DFT results

At the r2SCAN+rVV10 level, the reaction O-InEt2* + H2O → O-InEt(OH)* + C2H6 (co-reactant's ligand exchange; following O-H* + InEt3 → O-InEt2* + C2H6; the grafted In is bonded to one O and two OH of the surface) on hydroxylated beta-Ga2O3 (010) surface with 5.8 terminal and 5.8 bridging OH groups per square nanometre (1.37 nm² slab cell) (remark: this method missed its lab check on barriers; a higher saddle may lie on the way; a lower path may exist; the saddle covers only a later part of the step) shows a transition-state energy relative to the adsorbed state of 0.91 eV and a ΔE‡ measured from the infinitely separated reactants of 0.09 eV.